With r2SCAN, we obtain for a Bi substitutional on Se (Bi_Se) (next to 2 Ge and 1 Sn) in a sheet of ordered Sn0.5Ge0.5Se (1 in 16) (remark: doubtful: it relaxed to a cell whose proportions differ from the given one's by over 8%) a work function of 4.40 eV.
With r2SCAN, we obtain for the (100) face of Pt2CuIn (I4/mmm, #139) (4.0 Å film) a work function of 4.85 eV.
Calculations on the (101) face of Zr2Ta2Rh (I4/mmm, #139) (9.7 Å film) with HSE06 yield a work function of 3.05 eV.
With r2SCAN, we obtain for a thin film exposing the (110) face of Ag3Cu (about 8 Å thick ({100} on the underlying cubic axes)) a work function of 4.21 eV.
With LDA, we obtain for the (100) face of TaNb8 (I4/mmm, #139) (14.7 Å film) a work function of 3.36 eV.
With r2SCAN, we obtain for the (010) surface of RhBi2 (P21/c) (3.4 Å film) a work function of 4.40 eV.
With HSE12, we obtain for the (010) face of Ta5Co (Cmmm, #65) (13.3 Å film) a work function of 4.83 eV.
Calculations on the (10-11) face of Mn3Sn2 (R-3m, #166) (4.5 Å film) with PBEsol (remark: not the ground state; doubtful) yield a work function of 4.54 eV.